Formula	System	Functional	Remark	Result
α-cristobalite SiO2(101) surface with 4.9 Si-CH3 groups per nm²	C atom (in C4F6; bonded to 2 F and C, and to C of the surface) of reacted hexafluorobutadiene (turned into C5H3F6 (with CH3 from the slab, on Si)), surface coverage 0.61 nm⁻²	PBEsol ΔSCF on r2SCAN+rVV10 geometries	not checked against measurements; other products may be lower	C 1s core-level shift (CLS) from the line of C with bonds to 2 F and to C in gas-phase C4F6 -1.32 eV
amorphous Si3N4 surface with 4.3 NH2 and 4.3 NH groups per nm²	C atom (bonded to 3 H and Al; one of 2 alike) of intact adsorbed AlMe2(OiPr), surface coverage 0.86 nm⁻²	HSE06 ΔSCF on r2SCAN+rVV10 geometries	not checked against measurements; one small patch, and a learned potential made the glass; the surface is metastable, as it has a lower form	C 1s binding energy shift relative to C bonded to 3 H and Al in gas-phase AlMe2(OiPr) -2.21 eV
bare RuAl(110)	C atom (in C12H13Ru; bonded to 2 H and 2 C; one of 2 alike) of reacted (benzene)(1,3-cyclohexadiene)ruthenium (split into C12H13Ru (on Al and Ru) and H (on Ru)), coverage 1.00 per nm²	r2SCAN ΔSCF on r2SCAN+rVV10 geometries	not checked against measurements; other products may be lower; the hole is probably overscreened in this small cell; a charge-transfer final state, so the main line may lie higher	core-level C 1s binding-energy shift (relative to C bonded to 2 H and 2 C in gaseous Ru(C6H6)(chd), after adding the adsorbate-free surface's work function) 0.26 eV; final-state (screening) part of the C 1s shift (relative to C bonded to 2 H and 2 C in gaseous Ru(C6H6)(chd), after adding the adsorbate-free surface's work function) -1.54 eV
pristine tungsten (110) substrate	C atom (bonded to H, O and 2 C) of intact adsorbed iPrOH, surface coverage 0.88 nm⁻²	PBEsol ΔSCF on r2SCAN+rVV10 geometries	not checked against measurements	core-level C 1s binding-energy shift (relative to C bonded to H, O and 2 C in gaseous iPrOH, after adding the adsorbate-free surface's work function) -0.61 eV